{"compound": "SnSSe", "system": "sheet", "method": "GGA-PBEsol", "remark": "doubtful", "electron affinity [eV]": 5.39}
{"compound": "GaAlN2", "space_group": "P3m1", "system": "+1.5% biaxial strain in the (0001) plane, other dimensions held", "method": "GGA-PBE", "mean nearest-neighbour distance [angstrom]": 1.940, "min. Al–1NN distance [angstrom]": 1.921, "longest Al bond length in the first coordination shell [angstrom]": 1.944}
{"compound": "CaZnSn2", "space_group": "P4/mmm", "method": "PBEsol+D3(BJ)", "electronic density of states near the Fermi level (within about 0.2 eV) [states/eV per atom]": 0.478}
{"compound": "TaVW2", "space_group": "Pmmm", "method": "GGA-PBEsol", "ΔHf [eV per atom]": -0.06}